| Formula | Space group | System | Theory | Strain normal to the (0001) plane [%] |
|---|---|---|---|---|
| ScAuGe | P63mc | +1% biaxial strain in the (0001) plane | DFT (PBEsol) | -0.731 |